crystal	space group	case	method	remark	result
AlN(10-10) fully covered with Al–OH and N–H groups (one adsorbate per top-layer Al or N)	-	band of the bend of OH bonded to Al (mixed with the Al-O stretch of OH bonded to Al; 3 modes per cell) at the reacting site before the step O-H* + SiMe3(NMe2) → O-SiMe3* + HNMe2, in-plane cell area of 0.9 nm²	r2SCAN+rVV10	-	intensity-weighted band center in the harmonic approximation 838 cm⁻¹; ω_harm (D in place of H) 614 cm⁻¹
4H-silicon carbide	P63mc, No. 186	defect pair of Sc on the Si site and an O interstitial defect, 4H polytype, charge -3, Cs symmetry, atom: the defect's O, with 3 Si and 1 Sc as neighbours	r²SCAN	-	on-site force constant along the stiffest axis (all other atoms fixed) 26.5 eV/Å²; middle eigenvalue of the on-site force-constant matrix with all other atoms held fixed 23.8 eV/Å²; minimum principal value of the onsite force-constant tensor Φii (all other atoms clamped) 22.1 eV/Å²
free-standing HfO2 slab (parent phase: polar orthorhombic Pca21, orientation: (111), cation layers: 6)	-	polar axis c, with 1 × (OH⁻ added on the positive face and H⁺ added on the negative face), doped with 1 La for Hf and 1 interstitial H per 45 Å² cell, dopants in the outermost cation layer at the polarization's negative face	r2SCAN+rVV10	not checked against measurements	E_sol (from H2O and hexagonal La2O3, releasing m-HfO2) -1.893 eV per La
amorphous Ga-Zn oxide (Ga:Zn = 1:1)	-	Ga atom (neighbours O at 1.83 and 1.89 Å; H at 1.56 Å; nearest metal Zn at 2.54 Å; 1.56 Å from the defect) with the most spin in its sphere at an O vacancy with one H 2.5 Å away (charge 0; as H on metal; the missing O was bonded to 1 Ga and 2 Zn; the metals nearest to the vacant site are Ga at 1.6 Å, Zn at 1.7 Å, Zn at 2.3 Å, Ga at 3.2 Å and Ga at 3.4 Å)	LAK on r2SCAN geometries	a learned potential made the glass; this form is never the stable one in HSE06	site-projected s spin magnetisation (PAW sphere) 0.039 electrons; p-electron spin moment of the atom within its PAW sphere 0.114 electrons; local d spin magnetization in the PAW sphere 0.013 electrons
a single Co adatom on bare TaC(100)	-	-	transition-state theory on RPBE with r2SCAN+rVV10's prefactor	the same calculation in r2SCAN+rVV10 missed its lab check on barriers; functionals disagree on its spin; only a scale, as the barrier is under 3 kT	per-path rate constant for hopping in the lowest-barrier direction at 250 °C 4.6e+10 s⁻¹; per-path rate constant for hopping in the lowest-barrier direction at 400 °C 9e+10 s⁻¹
zinc-blende GeSi	-	Re on the Si site, an ordered alloy, charge +1, spin 1, about Td symmetry, nucleus: Si with 4 Ge at 2.40 Å, 7.85 Å from the atom with the most spin, mean of 12 alike	HSE	a mean over unlike nuclei or directions; the isotropic part lacks core polarization	eigenvalue of A(²⁹Si) closest to zero -0.36 MHz; ²⁹Si A-tensor principal component of second-largest magnitude -0.55 MHz; silicon-29 hyperfine interaction along the principal axis of strongest coupling -0.68 MHz
loss of one H atom from adsorbed CH3OH to the Ru(0001) surface, leaving CH2OH* and H*, at a CH2CHCH2 precoverage of 2.9 per nm²	-	in-plane cell area 1.02 nm²	RPBE//rev-vdW-DF2	not checked against measurements	ΔEr (each adsorbed species calculated separately) 0.51 eV
single Cu adatom on monolayer WS2 under 3% of biaxial tension	-	-	r2SCAN+rVV10	this method missed its lab check on metal adatoms	adatom binding energy relative to the free atom (negative = bound) -1.535 eV
amorphous HfO2 with 6.7 F atoms/nm²	-	surface Hf atom (bonded to 5 O and F, and to Cl of the adsorbate; 3.4 Å below the adsorbate-free surface's top heavy atom) beside intact adsorbed SiCl4, areal coverage of 0.84 per square nanometer	r2SCAN on r2SCAN+rVV10 geometries	one small patch, and a learned potential made the glass; the surface is metastable, as it has a lower form; at best metastable, as a reacted form is lower	Bader charge on Hf in the ground state 2.63 e; Bader charge of Hf with the core hole (hole charge included) 2.77 e
amorphous ternary oxide containing indium and gallium in a mole ratio of 1 to 1	-	Ga atom (bonded to 4 O; 3.45 Å from the defect) at interstitial H (charge -1; as a hydroxyl; nearest metals Ga at 2.3 Å, Ga at 2.6 Å, In at 2.6 Å, In at 2.9 Å and Ga at 3.1 Å)	r²SCAN	such values missed their lab check; a learned potential made the glass; metals trap two of the electrons, and in HSE06 such forms are almost never as stable as charge +1; includes a lasting rearrangement of the glass	⁷¹Ga NMR quadrupolar coupling parameter C_Q -10.9 MHz; asymmetry parameter η of the electric field gradient tensor 0.47
neutral loss of PH3 on electron ionization of gaseous Cr(CO)5(PH3) (products: Cr(CO)5⁺ + PH3 + 2 e⁻)	-	-	B2GP-PLYP-D3(BJ)//ωB97X-D3(BJ)	not checked against measurements; the double hybrid and the other functionals disagree; a ground state's spin is unsure	thermochemical threshold at 0 K 10.77 eV
GaAs (gallium arsenide)	-	defect pair of a missing Ga atom and a H interstitial defect, charge -2, C3v symmetry, local vibrational mode: the highest of 2, mainly a stretch of As-H	r²SCAN	-	harmonic vibrational frequency 2166 cm⁻¹; vibrational wavenumber in the harmonic approximation using a cell with 64 sites and a single k point 2176 cm⁻¹; harmonic vibrational frequency of the deuterated defect (H → D) 1542 cm⁻¹